Simulation summary

Q: What does optB86b-vdW on r2SCAN geometries give for Ir on Si's site in Pd2Si in P-62m (the lowest of the inequivalent sites) (remark: not checked against measurements)?
A: The heat of solution of iridium (references: bulk Ir and bulk Si) is 3.20 eV.

Q: What does r2SCAN on HSE06 geometries give for the scandium-boron pair (Sc$_\text{Si}$–B$_\text{Si}$) in 4H-carborundum in P6$_3$mc, no. 186 (4H polytype, charge -1, spin 1/2, on the hexagonal site of Si and the quasi-cubic site of Si, about Cs symmetry, nucleus: Si with 4 C at 1.87 to 1.89 Å, 4.53 Å from the atom with the most spin, mean of 2 alike)?
A: The local spin population from Voronoi analysis is 0.010 electrons.

Q: What does r2SCAN+rVV10//rev-vdW-DF2 give for atomic I adsorbed on Si-terminated NbSi2(10-12) precovered with 5.2 I per nm² (1.53 nm² cell) (remark: the same calculation in rev-vdW-DF2 missed its lab check on clean surfaces)?
A: The adsorption energy E$_{ads}$ (negative = bound) is -2.56 eV and the change in adsorption energy relative to the clean surface (positive = weaker binding) is 0.33 eV.

Task: estimate the PBEsol ΔSCF on r2SCAN geometries result for an added O atom (bonded to 1 Al at 1.86 Å and 2 Hf at 2.02 to 2.20 Å; 1.9 Å into the monoclinic HfO2(001) from the electrode's outer plane) at interstitial O (1.9 Å into the monoclinic HfO2(001) from the electrode's outer plane) in a stack of monoclinic HfO2(001) between Ti3AlC(001) electrodes (remark: atoms' shifts narrowly missed their lab check; one small model of the interface; the stack's own moments are left out; the oxide's binding energies are probably too high).
Answer: O 1s XPS peak position in binding energy (E$_F$ = 0, calibrated to one measured peak) 530.96 eV

Q: What does r²SCAN give for nitrogen in an interstitial position (N$_\text{i}$) in RuTi in Pm$\bar{3}$m, no. 221 (energetically preferred site, N with 2 Ru and 4 Ti neighbors, NH$_3$ as the N source, H$_2$ released) (remark: not checked against measurements)?
A: The solution energy without ZPE correction is 0.78 eV and the zero-point-corrected energy of solution ΔE$_{sol}$ is 0.36 eV.

Task: estimate the ωB97M-V/C-PCM//B3LYP-D4 result for the reaction in water of the H$_2$PO$_4$⁻ anion with the silicon nitride model compound Si(NH$_2$)(OH)$_2$-NH$_2$ to break the Si–N bond (1 M etchant, 3 more waters treated explicitly, associative channel, distinct from the lowest-lying path found) (remark: this method missed its lab check; ωB97M-V's Si-N barriers are far below those from measured etch rates).
Answer: activation free energy at 25 °C (largest rise from the reactants or any earlier minimum) 41.6 kJ mol⁻¹

Q: What does PBEsol with spin–orbit coupling + Landauer transport give for Zn segregated to the Σ3 (112)[1$\bar{1}$0] coherent twin STGB in body-centred cubic W (substituted for W, areal solute concentration 1.36 atoms/nm²) (remark: the same calculation in r2SCAN missed its lab check on pure metals' clean boundaries; the functionals differ widely on the added resistance; may not be converged)?
A: The solute-induced increase in specific grain boundary resistance is 0.080 fΩ m², the ASR (area-specific resistance) is 1.27 fΩ m², the average reflection probability R is 49.8 % and the G/A (Landauer) is 0.3926 ×10¹⁵ S/m².

Q: What does LDA give for a bilayer of BiTeI (I-Bi-Te from the bottom) on BiTeI (Te-Bi-I from the bottom) in AbC BcA stacking (site order: bottom to top, uppercase = anion) (remark: not checked against measurements)?
A: The valence band edge referenced to the upper vacuum level is -5.627 eV and the conduction band minimum relative to the top vacuum level is -4.309 eV.